Within r²SCAN, diffusion of oxygen-site chlorine via oxygen vacancies in tetragonal GeO₂ (path: the lowest for long-range travel, charge +3) (remark: the pair may not be bound; a rival form or path lies close; not checked against measurements) is found to have a lowest principal component of the activation elastic dipole tensor, transition state minus the orientation average of the ground state (positive if the crystal expands) of -7.3 eV, an intermediate principal component of the activation elastic dipole, saddle point minus orientation-averaged ground state (positive if it expands the crystal) of 5.6 eV and a ΔP_max, largest principal elastic dipole of the transition state after subtracting the orientation-averaged ground-state dipole (positive for dilatation of the crystal) of 11.2 eV.
Within PBEsol, calcium interstitial migration in cubic Y₂O₃ (path: the lowest for long-range travel, charge +2) (remark: not checked against measurements) is found to have a lowest principal component of the activation elastic dipole tensor, transition state minus the orientation average of the ground state (positive if the crystal expands) of -4.5 eV, an intermediate principal component of the activation elastic dipole, saddle point minus orientation-averaged ground state (positive if it expands the crystal) of 5.1 eV and a ΔP_max, largest principal elastic dipole of the transition state after subtracting the orientation-averaged ground-state dipole (positive for dilatation of the crystal) of 14.8 eV.
Palladium interstitial migration in hexagonal La₂O₃ [P-3m1] (path: the lowest for long-range travel within one plane, charge +2) was studied in HSE06 (remark: a rival form or path lies close; not checked against measurements), where its lowest principal component of the activation elastic dipole tensor, transition state minus the orientation average of the ground state (positive if the crystal expands) equals -1.7 eV, its intermediate principal component of the activation elastic dipole, saddle point minus orientation-averaged ground state (positive if it expands the crystal) equals 0.3 eV and its ΔP_max, largest principal elastic dipole of the transition state after subtracting the orientation-averaged ground-state dipole (positive for dilatation of the crystal) equals 11.4 eV.
Within HSE06, bromine interstitial migration in GaP (path: the lowest for long-range travel, charge +1) (remark: not checked against measurements) is found to have a lowest principal component of the activation elastic dipole tensor, transition state minus the orientation average of the ground state (positive if the crystal expands) of -1.4 eV, an intermediate principal component of the activation elastic dipole, saddle point minus orientation-averaged ground state (positive if it expands the crystal) of 0.6 eV and a ΔP_max, largest principal elastic dipole of the transition state after subtracting the orientation-averaged ground-state dipole (positive for dilatation of the crystal) of 8.1 eV.